DFT results

MACE-MPA-0 (machine-learned potential) predicts that Pd3Nb2 (space group Immm) has a frequency of the lowest Γ-point optical mode (negative values denote imaginary frequencies) of 69.40 cm⁻¹.
r2SCAN meta-GGA predicts that La2MgSiO6 (space group I4/m) (biaxial ε∥ = -1.2%, (001) plane) has a frequency of the lowest Γ-point optical mode (negative values denote imaginary frequencies) of 50.35 cm⁻¹, an average electronic part of the relative permittivity of 4.376, a zero-frequency electronic refractive index (directional average) of 2.092 and a birefringence Δn (ne − no) of 0.037.
DFT (PBEsol) predicts that NaRbO2 (space group Imm2) has a frequency of the lowest Γ-point optical mode (negative values denote imaginary frequencies) of 117.9 cm⁻¹, an average electronic part of the relative permittivity of 2.614 and a zero-frequency electronic refractive index (directional average) of 1.617.
r2SCAN meta-GGA predicts that ZnCu2SiS4 (space group Pmn21) ([001] axis strained uniaxially by +2.25%) has a frequency of the lowest Γ-point optical mode (negative values denote imaginary frequencies) of 67.63 cm⁻¹, an average electronic part of the relative permittivity of 6.716 and a zero-frequency electronic refractive index (directional average) of 2.592.
rVV10 predicts that TiZrTe4 (space group P2/m) (shear strain of +1.8% between the [010] and [100] directions) has a frequency of the lowest Γ-point optical mode (negative values denote imaginary frequencies) of 65.87 cm⁻¹.
DFT (PBEsol) predicts that Ga4CdP4Se (space group R3m) (shear strain of +1.8% between the [1-100] and [11-20] directions) has a frequency of the lowest Γ-point optical mode (negative values denote imaginary frequencies) of 35.17 cm⁻¹.
vdW-DF2 predicts that Ca2SF2 (space group P-3m1) (shear strain of +1.5% between the [0001] and [1-100] directions) has a frequency of the lowest Γ-point optical mode (negative values denote imaginary frequencies) of 146.4 cm⁻¹.
DFT (PBEsol) gives Zr2SrBaO6 (space group Imm2) (lattice parameters set to BaSrPb2O6 values) a frequency of the lowest Γ-point optical mode (negative values denote imaginary frequencies) of -45.87 cm⁻¹.